According to r2SCAN, the (010) surface of W3SiGe5 (Fmm2) (7.1 Å film) has a theoretical band gap of 0.0 eV. At the HSE06+D3(BJ)-ATM level, neutral antisite gallium on the arsenic sublattice (GaAs) (site 1 of 5) in ordered Ga0.6Al0.4As (R3m, rhombohedral) (calculated in a cell of 40 atoms) shows a theoretical widest gap near the Fermi level of 0.612 eV and a theoretical gap between filled and empty levels of 0.000 eV. In the lab, Ga0.6Al0.4As (alloy, F-43m) shows a band gap of 1.92 eV (film, 296 K, band-edge photoluminescence peak energy, composition by AES).